Computed values

| compound | symmetry | system | functional | remark | result |
|---|---|---|---|---|---|
| breakdown of Al(C2H5)2 already adsorbed on Al-terminated θ-CuAl2(001) into co-products Al(C2H5)* and C2H5* | - | - | harmonic transition-state theory on rev-vdW-DF2 | this method missed its lab check on barriers | log₁₀ of the forward rate constant k_f (s⁻¹) at 200 °C 11.5; log₁₀ of the forward rate constant k_f (s⁻¹) at 300 °C 11.7; log₁₀ of the forward rate constant k_f (s⁻¹) at 400 °C 11.8; log10 of the site-normalized backward rate constant in s⁻¹ at unit coverages, 300 °C 9.3 |
| amorphous Ta2O5 with 4.7 OH per nm² | - | reaction O-H* + Hf(OtBu)4 → O-Hf(OtBu)3* + tBuOH (Hf(OtBu)4 = tetrakis(tert-butoxo)hafnium), 1.27 nm² cell, gas at 10 Pa | transition-state theory on r²SCAN+rVV10 | not checked against measurements; one patch of a glass that a learned potential made; the slab has a lower form | E_A (Arrhenius) for volatile product desorption at 250 °C 0.92 eV; log10 of the pre-exponential of the product desorption step in s⁻¹ at 250 °C 19.1; log10 of the rate coefficient for desorption of the gaseous product in s⁻¹ at 250 °C 10.2 |
| O interstitial near the amorphous HfO2/amorphous InGaZn4O7 interface | - | z = 1.9 Å into a-HfO2 (z = 0 at interface 1), bonding neighbors: q = +2, 2 Hf + 1 O, and q = -2, 4 Hf | HSE | one site in one model; this method missed its lab check | isotropic O-17 hyperfine coupling constant of the atom with the largest spin density, charge state -1 -46.5 MHz |
| SiCl3OCH(CH3)2(ads) → SiCl2OCH(CH3)2(ads) + Cl(ads) on C54-TiSi2(131) (Si/Ti termination, a < b < c) | - | - | RPBE//rev-vdW-DF2 | - | E_a,app (from the gas-phase reactant) 0.53 eV |
| pseudomorphic Mg on bare TiN(111), ending in Ti | - | - | rev-vdW-DF2 | the same calculation in r2SCAN+rVV10 missed its lab check on wetting; the slab's magnetism may be an artefact | wetting energy per atom for monolayer 1 (relative to unstrained bulk metal, negative if wetting is favorable) -0.63 eV; formation energy per atom of monolayer 2 relative to the unstrained bulk metal -0.05 eV; formation energy per atom of monolayer 3 relative to the unstrained bulk metal 0.01 eV; first-monolayer wetting energy per unit area relative to the bulk metal (negative = wetting) -1.30 J m⁻²; average energy per atom to desorb the whole first monolayer as free atoms 2.00 eV |
| bare Mo(110) surface | - | reaction MoO2Cl2 → MoOCl2* + O* at a full inhibitor layer of aniline (bound by aniline → C6H6N* + ½ H2; 2.6 per nm²), 1.54 nm² surface unit cell, gas-phase pressure of 10 Pa | transition-state theory on rev-vdW-DF2//r²SCAN+rVV10 | not checked against measurements; the adsorbed precursor is ionized, so this holds only at about one per cell; the inhibitors move aside, over an unknown barrier; the product can fall back, so it assumes a further step that takes 1 s; with estimated vibrations | log10(r_net / s⁻¹) per site at 250 °C, competing reactions neglected -8.8; log10(r_net / s⁻¹) per site at 400 °C, competing reactions neglected -10.1; log10(r_net / s⁻¹) per site at 550 °C, competing reactions neglected -10.8 |
| reactant complex of the gas-phase oxidative addition Rh(acac)(CO) + SiH2Cl2 → RhH(SiHCl2)(acac)(CO) | - | singlet; acac: acetylacetonate | PW6B95-D3(BJ)//ωB97X-D3(BJ) | not checked against measurements | 298 K enthalpy referenced to the isolated reactants -83.9 kJ/mol |
| α-AlF3(01-12) with a single AlF3 ad-unit | - | ligand transfer F* + SiCl4 → Cl* + SiFCl3, which hands Cl to the added Al atom (originally bonded to 5 F), periodic surface cell, 1.92 nm² in area | r²SCAN+rVV10 | - | difference in zero-point energy between the transition state and the adsorbed state (TS minus adsorbed) -0.02 eV; change in zero-point energy from the separated reactants to the transition state 0.00 eV; ZPE correction to E_ads before reaction 0.03 eV |
| the gas-phase dissociation SeHI → SeH + I | - | - | ωB97M-V//ωB97X-D3(BJ) | not checked against measurements | energy required to break the bond at T = 0 K 1.60 eV |
| dissociative (e,2e) ionization of gas-phase YH2(NH2) to NH2⁺ and neutral YH2 | - | - | r²SCAN-D4//ωB97X-D3(BJ) | not checked against measurements | thermodynamic threshold (T = 0 K) 15.26 eV |
| a-Al2O3 slab with 7.2 surface OH per nm² | - | isopropoxodimethylaluminium adsorbed on a full inhibitor layer of bis(dimethylamino)dimethylsilane (bound by SiMe2(NMe2)2 + H* → SiC4H12N* + C2H7N; 1.8 per nm²), less one molecule per cell,, 1.11 nm² of surface per supercell | r²SCAN+rVV10 | not checked against measurements; one patch of a glass that a learned potential made; the slab has a lower form | energy change on adsorption of the intact molecule (negative if bound) -2.52 eV |
| CH3CHO on Ir(111) | - | - | r²SCAN+rVV10//rev-vdW-DF2 | the same calculation in rev-vdW-DF2 missed its lab check | adsorption energy, with more negative values meaning stronger binding -1.19 eV; energy of formation from CH4(g), H2O(g) and H2(g) 1.68 eV |
| aqueous conversion of [Ti(HPO4)(OH)3(H2O)2]⁻ (distorted octahedral, singlet, ligand bound by 1 phosphoryl O, protonated at phosphoryl O) to [Ti(HPO4)(OH)3(H2O)]⁻ (octahedral, singlet, ligand bound by 2 phosphoryl O, protonated at phosphoryl O) | - | balanced by liquid water; ligand, in any protonation state: phosphate | LC-ωPBE-D3(BJ)/SMD//B3LYP-D4 with no outer waters | not checked against measurements | standard Gibbs energy difference (products − reactants) at 25 °C -9.8 kJ/mol |
| GaPt2 | Pmma, orthorhombic | structure optimized with r2SCAN, axes chosen so that a > c > b | LAK | - | v_F (Fermi-surface average) 4.12 ×10⁵ m/s |
| adsorbed HF on a bare α-MoO3 (010) surface | - | not dissociated, surface concentration 0.77E14 cm-2 | r²SCAN+rVV10 | - | surface deformation energy 0.04 eV; E_def(adsorbate) 0.00 eV; interaction energy (E_int) of the distorted fragments, adsorbate and surface -0.34 eV; E_ads,nl (nonlocal dispersion part of the adsorption energy) -0.10 eV; adsorption ΔZPE 0.06 eV; harmonic wavenumber of the highest-frequency adsorbate mode 3856 cm^-1 |
| GaN (wurtzite), Sc content 41.7% of cation sites | - | biaxially strained (-2%) (0001) film, single Ga28Sc20N48 SQS, coherent polarization reversal through the layered hexagonal phase | r²SCAN+rVV10 | - | spontaneous polarization P_s (half the switched charge along c) 122.4 μC cm⁻²; mean anion displacement relative to the cations 1.275 angstrom; average dynamical charge per anion along the switching path -2.94 e |
| gaseous AsH2(CF3) | - | name: (trifluoromethyl)arsine | PBE0-D3(BJ)//ωB97X-D3(BJ) | - | vertical IE 10.78 eV; AIE 9.96 eV |
| protonolysis reaction MoCl4(g) + CH3OH(g) → Mo(CH3O)Cl3(g) + HCl(g) | - | - | transition-state theory with Eckart tunneling on ωB97M-V//ωB97X-D3(BJ) | this method missed its lab check on rates | log10 of the bimolecular rate constant in cm³/(molecule·s) at 100 °C (high-pressure limit) -13.5; log10 of the bimolecular rate constant in cm³/(molecule·s) at 200 °C (high-pressure limit) -13.5; log10 of the bimolecular rate constant in cm³/(molecule·s) at 300 °C (high-pressure limit) -13.4; log10 of the bimolecular rate constant in cm³/(molecule·s) at 400 °C (high-pressure limit) -13.3 |
| gaseous Ir(CO)(CNMe) | - | name: carbonyl(methyl isocyanide)iridium | ωB97X-D3(BJ) | - | energy of zero-point vibrations 1.525 eV |
| vacant O site near the boundary between non-crystalline Al2O3 and non-crystalline InGa3Zn2O8 | - | in the amorphous InGa3Zn2O8, 1.1 Å away from interface 1 | TASK | one site in one model; shallow levels aren't counted; a lower structure may be missing | q for E_VBM ≤ E_F ≤ E_CBM in a-InGa3Zn2O8 2 e |
| SiO2-covered Si(001) (model #2) | - | Si atom (bonded to 2 O at 1.64 to 1.65 Å and 2 Si at 2.39 to 2.41 Å; 1.6 Å from the defect's centre; 1.4 Å into the Si from the interface) at a regular Si-Si bond with added H (charge -1; 1.6 Å into the Si from the interface) in a stack | HSE06 ΔSCF | atoms' shifts narrowly missed their lab check; one small model of the interface; the frozen core made Si's shifts 12% too large in test molecules | Si 2p XPS chemical shift from the mean binding energy inside the defect-free silicon 0.64 eV |
| IrAl | Pm-3m | free-standing 0.78 nm thick (111) film, 9 atomic layers, both faces Al-terminated | PBEsol on rescaled r²SCAN geometries | - | density of states at the Fermi level 0.389 states/(eV atom) |
| electron-attachment-induced cleavage of vapor-phase RuO2I into neutral RuO2 and the atomic iodine anion | - | - | ωB97M-V//ωB97X-D3(BJ) | not checked against measurements; unsure, as CCSD(T) disagrees | thermodynamic threshold (T = 0 K) -1.04 eV |
| polar orthorhombic (Pca21) ZrO2 with Sr on 3.12% of the cation sites and Ta on 6.25% of the cation sites | - | zero stress, one Zr29Ta2SrO64 special quasirandom structure (SQS) | r²SCAN+rVV10 | - | effective CN of Ta 6.7; mean bond length at Ta sites 2.049 angstrom; effective CN of Zr 6.7; mean bond length at Zr sites 2.145 angstrom; effective CN of Sr 6.9; mean bond length at Sr sites 2.389 angstrom |
| Al2Pd | Fm-3m, cubic | r2SCAN-optimized geometry | GGA-PBEsol | - | v_F (Fermi-surface average) 11.2 ×10⁵ m/s |
| a-InGaZnO (In:Ga:Zn = 1:2:1) | - | O atom (bonded to 1 In and 2 Ga at 1.85 to 2.10 Å), defect-free, melt-quenched sample 4 | r²SCAN | such values missed their lab check; a learned potential made the glass | NQCC C_Q for ¹⁷O 5.40 MHz; electric field gradient asymmetry parameter 0.13 |
| dissociation of adsorbed C2H5 into CH3CH* and H* on Al-terminated Al3Ti(110) | - | - | r²SCAN+rVV10//rev-vdW-DF2 | the same calculation in rev-vdW-DF2 missed its lab check | E_TS − E_IS, with the adsorbed reactant as initial state 1.01 eV |
| gas-phase reaction RuCpMe(CO)2 → RuCpMe(CO) + CO | - | - | a collision-limit estimate on CCSD(T)//PBE0-D3(BJ) | not checked against measurements | upper bound on log10(k∞/s⁻¹) at 200 °C -4.0; upper bound on log10(k∞/s⁻¹) at 300 °C -0.1; upper bound on log10(k∞/s⁻¹) at 400 °C 2.7 |
| second intermediate in the aqueous cleavage of the Sn-O bond of Sn(CH3)(OH)2-OSn(OH)2CH3 (a cluster model of a tin-oxo resist) by H2PO4⁻ | - | 3 further explicit waters, etchant at 1 mol/L, a path on which the metal first binds the new group; at this point: with the bond whole and a new group other than water on the metal | ωB97M-V/SMD//B3LYP-D4 | - | Sn(central)–O(leaving) Wiberg index 0.48; IAO atomic charge at the Sn centre 1.85 e; intrinsic atomic orbital (IAO) charge of the departing oxygen -0.86 e |
| a-InGaZnO (In:Ga:Zn = 3:2:1) | - | O atom (bonded to 1 In and 2 Ga; 3.04 Å from the defect) at an O vacancy holding one H (charge +1; as H on metal; the missing O was bonded to 2 In, 1 Ga and 1 Zn; nearest metals Ga at 1.9 Å, Zn at 2.5 Å, In at 2.7 Å, In at 3.1 Å and In at 3.6 Å) | HSE06 on r²SCAN geometries | such values missed their lab check; a learned potential made the glass; the sign means little, as η is near 1 | NQCC C_Q for ¹⁷O 4.14 MHz |
| CF4 on chlorinated r-TiO2(110) with terminal and bridging Cl densities of 2.6 and 2.6 nm⁻² | - | not dissociated, surface concentration 0.87E14 cm-2 | rev-vdW-DF2//r²SCAN+rVV10 | not checked against measurements; depends on the slab's thickness | E_ad (negative values indicate attraction to the surface) -0.32 eV |
| AlH(N(CH3)2) adsorbed on W(110) | - | - | rev-vdW-DF2 | - | nearest-neighbour Al_ads–W_surf distance 2.56 angstrom; nearest-neighbour N_ads–W_surf distance 2.33 angstrom; nearest-neighbour H_ads–W_surf distance 1.85 angstrom; intra-adsorbate Al–N bond length 1.91 angstrom; intra-adsorbate C–N bond length 1.48 angstrom; intra-adsorbate Al–H bond length 1.83 angstrom |